Simulation summary

## orthorhombic Au2GaGe2 (Cmc21)
PBEsol results
enthalpy of formation: -0.03 eV atom⁻¹

## Cu2GaVS4 (I-4)
revTPSS results
remark: doubtful: it includes the strain energy of another functional's geometry
enthalpy of formation: -0.48 eV atom⁻¹

## Ce2CuO4 (I4/mmm)
optB88-vdW results
remark: doubtful: it includes the strain energy of another functional's geometry
enthalpy of formation: -2.99 eV atom⁻¹

## hexagonal ZrScGa4 (P6/mmm)
WC results
remark: doubtful: it includes the strain energy of another functional's geometry
enthalpy of formation: -0.56 eV atom⁻¹

## orthorhombic V5Fe (Cmmm)
HSE06 results
enthalpy of formation: 0.06 eV atom⁻¹

## rhombohedral BaCuZnAl (R3m)
HSE06 results
remark: doubtful: it includes the strain energy of another functional's geometry
enthalpy of formation: -0.23 eV atom⁻¹

## PbGe8C7 (P3m1)
r2SCAN+rVV10 results
enthalpy of formation: 0.81 eV atom⁻¹

## CsRb2Ag3As2 (R-3m)
PET-MAD-S 1.6 (machine-learned potential) results
enthalpy of formation: -0.45 eV atom⁻¹

## tetragonal Zr6RuRh (I4/mmm)
LDA results
remark: doubtful: it includes the strain energy of another functional's geometry
enthalpy of formation: -0.34 eV atom⁻¹

## tetragonal AuSn5Sb4 (I4/mmm)
LDA results
remark: doubtful: it includes the strain energy of another functional's geometry
enthalpy of formation: 0.00 eV atom⁻¹

## SrCaSn2O6 (Pmn21)
SevenNet-0 (machine-learned potential) results
enthalpy of formation: -2.27 eV atom⁻¹

## rhombohedral Ga3AlPSb3 (R3m)
MS-B86bl results
remark: doubtful: it includes the strain energy of another functional's geometry
enthalpy of formation: -0.17 eV atom⁻¹

## orthorhombic Cs2Rb2NiPdSe4 (Pmm2)
PBEsol results
enthalpy of formation: -0.84 eV atom⁻¹

## hexagonal In2Se (P63/mmc)
PBEsol results
enthalpy of formation: -0.27 eV atom⁻¹

## monoclinic Mg2TeSe5 (C2/c)
HSE06 results
remark: doubtful: it includes the strain energy of another functional's geometry
enthalpy of formation: -0.54 eV atom⁻¹

## tetragonal Co2Cu2Al3 (I4mm)
HSE06 results
remark: doubtful
enthalpy of formation: -0.33 eV atom⁻¹

## TiNb2Sn (P42/mmc)
vdW-DF3-opt1 results
enthalpy of formation: -0.21 eV atom⁻¹

## cubic VWMnGe (F-43m)
HSE06 results
remark: not the ground state; doubtful: it includes the strain energy of another functional's geometry
enthalpy of formation: 0.50 eV atom⁻¹

## Cd4S3Te (C2/c)
PET-OMat-S (machine-learned potential) results
enthalpy of formation: -0.43 eV atom⁻¹

## orthorhombic PbHg3SeTe3 (Pmm2)
HSE06 results
enthalpy of formation: -0.27 eV atom⁻¹

## tetragonal In4GaP5 (I-4)
vdW-DF-C09 results
enthalpy of formation: -0.21 eV atom⁻¹

## tetragonal Ru2CuAl3 (P4/mmm)
vdW-DF3-opt1 results
enthalpy of formation: -0.57 eV atom⁻¹

## orthorhombic Cs2Ag2ZrSe4 (C222)
HSE06 results
enthalpy of formation: -1.16 eV atom⁻¹

## rhombohedral BiFeO3 (R3c)
PBEsol results
remark: not the ground state
enthalpy of formation: -1.26 eV atom⁻¹

## RaAg2SiSe4 (I222)
PBEsol results
enthalpy of formation: -0.74 eV atom⁻¹

## tetragonal MgCu2GeSe4 (I-42m)
PET-MAD-S 1.6 (machine-learned potential) results
enthalpy of formation: -0.58 eV atom⁻¹

## trigonal CsPbInCl6 (P312)
HSE06 results
enthalpy of formation: -1.45 eV atom⁻¹

## orthorhombic SrCdCu4O6 (Pmm2)
PBEsol results
enthalpy of formation: -1.05 eV atom⁻¹

## trigonal Ca3Al3Sn2NbO14 (P321)
optB88-vdW results
remark: doubtful: it includes the strain energy of another functional's geometry
enthalpy of formation: -2.83 eV atom⁻¹

## tetragonal Pb3CdS4 (P4/mmm)
MS-B86bl results
enthalpy of formation: -0.40 eV atom⁻¹

## hexagonal MnCo3 (P-6m2)
r²SCAN results
remark: doubtful
enthalpy of formation: 0.10 eV atom⁻¹

## Ba2ScBiZr2O9 (Cmmm)
PBEsol results
enthalpy of formation: -2.99 eV atom⁻¹